DFT results

## amorphous Al2O3-doped SiO2 (15.6 mol% Al2O3)
r2SCAN meta-GGA results
remark: a learned potential made the glass
DC dielectric constant: 4.65

## amorphous Al40Ga38In22 oxide
r2SCAN+rVV10 results
remark: a learned potential made the glass
density: 4.918 g/cc
Young's modulus: 128 GPa
average coordination number of the cations: 4.81
average bond distance: 1.927 Å
formation energy: -2.44 eV/atom

## amorphous La66Ba34 oxide
r2SCAN meta-GGA results
remark: a learned potential made the glass
DC dielectric constant: 22.3

## a-Al2O3-HfO2-Ta2O5 (28.4 mol% Al2O3 and 20.9 mol% Ta2O5, balance HfO2)
r2SCAN+rVV10 results
remark: a learned potential made the glass
density: 7.019 g/cc
Young's modulus: 124 GPa
average coordination number of the cations: 5.54
average bond distance: 1.975 Å
formation energy: -3.31 eV/atom